Calculated properties

MoN₂Zr (P-6m2, #187) by PBE → lattice constant a 3.007 Å, cell parameter along the c axis 5.640 Å, crystallographic density Dx 8.092 g cm⁻³, avg. NN distance rNN 2.200 Å
h-BN (P6₃/mmc, #194), uniaxially strained by +2% along [1-100] by rev-vdW-DF2 → lattice constant a 2.545 Å, cell parameter along the c axis 6.554 Å, crystallographic density Dx 2.269 g cm⁻³, avg. NN distance rNN 1.455 Å, d_min(B–first shell) 1.455 Å, maximum first-shell bond length around boron 1.472 Å [expt.: unstrained BN (hexagonal (layered), P63/mmc): a = 2.504, c = 6.661 Å; unstrained BN (hexagonal, P63/mmc): density 2.2 g/cm³]